Simulation summary

When Li2WO3(TeO3) (space group P21/c, #14) is calculated with DFT (r2SCAN), the lattice constant a is 5.391 Å, the lattice constant b is 12.967 Å and the lattice constant c is 8.521 Å.

When Fe3P (space group I-4, #82) is calculated with MS2, the formation energy is -0.26 eV per atom. As measured, Fe3P (I-4) has a formation enthalpy of -40 kcal/mol (298 K).